Simulation summary

zinc-blende gallium phosphide, Cr_Ga center, charge 0, spin 3/2, about C3v symmetry, nucleus: P with 4 Ga at 2.35 to 2.36 Å, 5.9 Å from the atom with the most spin, mean of 3 alike / DD-PBE0 on HSE06 geometries (remark: the isotropic part lacks core polarization) / ³¹P isotropic hyperfine interaction a_iso 8.01 MHz / anisotropic part of the ³¹P hyperfine tensor, (A∥ − a_iso)/2 0.50 MHz